First-principles data

When the interface of ZnSe with GaAs is measured, the conduction band offset is 0.26 eV (in size, (001) face, ZnSe on GaAs(001), Zn-rich interface, photoemission). With r²SCAN+rVV10 with dielectric-dependent hybrid r²SCAN band edges, we obtain for a film of ZnSe(110) on GaAs(110) (remark: this method missed its lab check) a conduction band discontinuity ΔE_c (positive if higher in ZnSe) of 0.23 eV.

Experimentally, the interface of ZnTe with CdSe (zincblende) has a conduction band offset of 1.22 eV (in size, film, type II alignment, x-ray photoelectron spectroscopy). Calculations on a film of cubic CdSe(100) on ZnTe(100), lattice match 2 with r²SCAN+rVV10 with dielectric-dependent hybrid r²SCAN band edges (remark: this method missed its lab check) yield a conduction band discontinuity ΔE_c (positive if higher in CdSe) of -1.47 eV.

With r²SCAN+rVV10 with HSE06 band edges, we obtain for a film of Na₂S(111) on PbPo(111) a conduction band discontinuity ΔE_c (positive if higher in Na₂S) of 1.68 eV.

With r²SCAN+rVV10 with dielectric-dependent hybrid r²SCAN band edges, we obtain for a film of BP(110) on SiC(110) [F-43m] (remark: this method missed its lab check) a conduction band discontinuity ΔE_c (positive if higher in BP) of 1.09 eV.

As measured, the interface of CdS with CuInSe2 has a conduction band offset of 0 eV (in size, film, Cu-poor polycrystalline CuInSe2, chemical-bath CdS, S/Se intermixed interface, inverse photoemission and photoemission). Calculations on F-43m CdS(110) on I-42d CuInSe2(110) with r²SCAN+rVV10 (remark: this method missed its lab check) yield a conduction band discontinuity ΔE_c (positive if higher in CdS) of 0.15 eV.

Calculations on a film of cubic CdSe(100) on InP(100), lattice match 2 with r²SCAN+rVV10 (remark: this method missed its lab check) yield a conduction band discontinuity ΔE_c (positive if higher in CdSe) of -0.24 eV.

With r²SCAN+rVV10, we obtain for F-43m CdS(110) on F-43m AlAs(110) (remark: this method missed its lab check) a conduction band discontinuity ΔE_c (positive if higher in CdS) of -1.07 eV.

With r²SCAN+rVV10 with dielectric-dependent hybrid r²SCAN band edges, we obtain for I-42d CuAlS2(110) on F-43m ZnS(110) (remark: this method missed its lab check) a conduction band discontinuity ΔE_c (positive if higher in CuAlS₂) of 0.32 eV.

Calculations on a film of ZnTe(100) on AlSb(100), lattice match 2 with r²SCAN+rVV10 with HSE06 band edges (remark: this method missed its lab check) yield a conduction band discontinuity ΔE_c (positive if higher in ZnTe) of 0.49 eV.

Experimentally, the interface of AlSb with InAs has a conduction band offset of 1.35 eV (in size). With DFT-HSE06, we obtain for a film of InAs(100) on AlSb(100), lattice match 2 (remark: this method missed its lab check) a conduction band discontinuity ΔE_c (positive if higher in InAs) of -1.47 eV.

With DFT-HSE06, we obtain for a film of AlP(110) on cubic ZnS(110) (remark: this method missed its lab check) a conduction band discontinuity ΔE_c (positive if higher in AlP) of -0.35 eV.

With r²SCAN+rVV10, we obtain for F-43m BeTe(110) on F-43m AlAs(110) (remark: this method missed its lab check) a conduction band discontinuity ΔE_c (positive if higher in BeTe) of 0.67 eV.

Calculations on a film of ZnSe(100) on GaP(100), lattice match 2 with r²SCAN+rVV10 with dielectric-dependent hybrid r²SCAN band edges (remark: this method missed its lab check) yield a conduction band discontinuity ΔE_c (positive if higher in ZnSe) of 0.13 eV.

With r²SCAN+rVV10 with HSE06 band edges, we obtain for a film of CuInS₂(110) on CuAlSe₂(110), lattice match 2 (remark: this method missed its lab check) a conduction band discontinuity ΔE_c (positive if higher in CuInS₂) of -1.13 eV.

Calculations on a film of CuGaTe₂(110) on InP(110) with DFT-HSE06 (remark: this method missed its lab check) yield a conduction band discontinuity ΔE_c (positive if higher in CuGaTe₂) of 0.55 eV.

With DFT-HSE06, we obtain for a film of cubic CdSe(100) on GaSb(100), lattice match 2 (remark: this method missed its lab check) a conduction band discontinuity ΔE_c (positive if higher in CdSe) of -0.48 eV.

With r²SCAN+rVV10, we obtain for a film of GaAs(110) on CuGaSe₂(110) (remark: this method missed its lab check) a conduction band discontinuity ΔE_c (positive if higher in GaAs) of 0.29 eV.

In the lab, the interface of Ge with GaAs shows a conduction band offset of 0.27 eV (in size). Calculations on Fd-3m Ge(110) on F-43m GaAs(110) with r²SCAN+rVV10 (remark: this method missed its lab check) yield a conduction band discontinuity ΔE_c (positive if higher in Ge) of 0.01 eV.

Calculations on Fd-3m Ge(110) on F-43m BeTe(110) with DFT-HSE06 (remark: this method missed its lab check) yield a conduction band discontinuity ΔE_c (positive if higher in Ge) of -0.72 eV.

With r²SCAN+rVV10 with HSE06 band edges, we obtain for R-3m TlBiTe2(10-14) on P42/mnm SnO2(100) a conduction band discontinuity ΔE_c (positive if higher in TlBiTe₂) of 0.08 eV.

Calculations on a film of cubic CdSe(110) on cubic CdS(110) with r²SCAN+rVV10 (remark: this method missed its lab check) yield a conduction band discontinuity ΔE_c (positive if higher in CdSe) of -0.07 eV.

With r²SCAN+rVV10, we obtain for F-43m ZnSe(100) on F-43m AlAs(100), fit 2 (remark: this method missed its lab check) a conduction band discontinuity ΔE_c (positive if higher in ZnSe) of 0.08 eV.

Calculations on a film of BeTe(110) on GaAs(110) with r²SCAN+rVV10 (remark: this method missed its lab check) yield a conduction band discontinuity ΔE_c (positive if higher in BeTe) of 0.91 eV.

Experimentally, the interface of SiC with GaN has a conduction band offset of 0.62 eV (in size, on 6H-SiC, type-II). With r²SCAN+rVV10, we obtain for a film of cubic GaN(110) on SiC(110) [F-43m] (remark: this method missed its lab check) a conduction band discontinuity ΔE_c (positive if higher in GaN) of -0.33 eV.